Simulation summary

The band of the antisymmetric C-H stretch of CH3 bonded to N (2 modes per cell) at the reacting site after the step SiMe3(NMe2) → SiMe3* + NMe2* on adsorbate-free InAs(110) (1.6 nm² surface cell) was studied in r2SCAN+rVV10 (remark: the product may have lower forms), where its mean length of the stretching bonds equals 1.096 Å and its Cartesian force constant between the bond's two atoms (along the bond) equals 28.6 eV/Å².
Within harmonic transition-state theory on optB88-vdW//rev-vdW-DF2, the reaction CH<sub>2</sub>N* → HCN* + H* on Ru/Si-terminated CsCl-type RuSi(110) precovered with 14.4 Si per nm² (supercell area of 0.97 nm²) (remark: the same calculation in rev-vdW-DF2 missed its lab check on clean surfaces' barriers; the surface itself rearranges) is found to have a log10 of the backward rate constant in s⁻¹ (300 °C, per site at unit coverages) of 3.1.